Compound  Method  Result
hexagonal NbSe2 (0001)/rhombohedral ZrCl2 (0001) junction  r2SCAN+rVV10  shortest distance across 3.65 Å; interface dipole 1.55 eV
Pm-3m KMgF3(100) on R-3m Ba2NF(10-14)  r2SCAN+rVV10  work of separation 1.70 J/m²; shortest distance across 2.03 Å; interface dipole 0.757 eV
tetragonal AlGaAs2 (100) [zincblende (110)] covered by trigonal MgCl2 (0001)  r2SCAN+rVV10 with HSE06 band edges  valence offset (film less substrate) -3.60 eV; conduction offset (film less substrate) 1.65 eV
R-3c LaAlO3(11-20) on Fdd2 Au2O3(010)  r2SCAN+rVV10 with HSE06 band edges  valence offset (film less substrate) -0.425 eV; conduction offset (film less substrate) 2.32 eV